First-principles data

Ca2VIr3 (space group P63/mmc) by HSE12 → calculated bandgap 0.00 eV
SnSi2Ge3 (space group P63mc), neutral germanium vacancy defect (next to 4 Si), 36-atom supercell, elemental reference states by TPSS (remark: doubtful: it includes the strain energy of another functional's geometry) → defect formation energy 2.11 eV
Zr2Ru3In (space group P4/mmm), neutral indium-on-ruthenium antisite defect (next to 4 In, 6 Ru and 4 Zr), periodic cell with 24 atoms by r2SCAN → average nearest-neighbor outward relaxation at the defect site 0.050 Å, maximum host-atom displacement 0.123 Å
W3ReSe4Te4 (space group Imm2), As substituting for Se (next to 3 W), 12.5% As by rVV10 → electronic DOS in a window of about ±0.4 eV centered on the Fermi energy 0.393 states/eV per atom
SrAu3 (space group R-3m), (11-20) facet, film 11.7 angstroms in thickness by PBEsol → electron work function 4.14 eV
vysotskite (PdS) (space group P42/m), Bi substituting for Pd (site 3 of 3), 1 in 16 by PET-OMat-S (machine-learned potential) → substitution energy E_sub 0.53 eV
BaSrCdAs2 (space group Cmc21), (100) surface, 6.7 Å film by PBEsol → conduction band minimum below the vacuum level 3.30 eV
ordered Mg0.5Cd0.5S (space group Pmc21), (010) facet, film 14.1 angstroms in thickness by HISS+SOC → VBM depth below vacuum 7.38 eV
Cu2GaBSe3S (space group Pm) by r2SCAN → mixing enthalpy with respect to Ama2 Cu2GaBSe4 and Ama2 Cu2GaBS4 3.429 meV/atom
VTeI (space group P21/m), 2D sheet, 1-layer by r2SCAN+D3(BJ) → net spin moment 0.67 Bohr magnetons per atom
RbYIn2I6 (space group R3), neutral I vacancy (2-fold site), 30-atom cell, from the pure elements by r2SCAN → defect formation energy 2.99 eV
Cu2HgGeSe2Te2 (space group Fmm2), (110) facet, film 14.9 angstroms in thickness by PBEsol → surface energy γ 0.44 J/m²